DFT results

1. As₂SO [No. 2]: r2SCAN+D3(BJ) (remark: doubtful: the cell and its end members may not have kept one structure) mixing energy relative to AsS and AsO in the C2/m structure 30.58 meV/atom